* tungsten thermal ALD on the W(110) surface by alternating WOCl$_4$ and CO pulses, doses: 10 Pa for 2 s then 100 Pa for 10 s, with 5 s purges: a mean-field microkinetic model on optB88-vdW//rev-vdW-DF2 (worse than guessing on published processes) (remark: this model missed its lab check; no growth of W, with solid C favoured; that may be false, as this functional puts deposition too far uphill) net growth per cycle of tungsten at a deposition temperature of 300 °C 0.00 atoms/nm²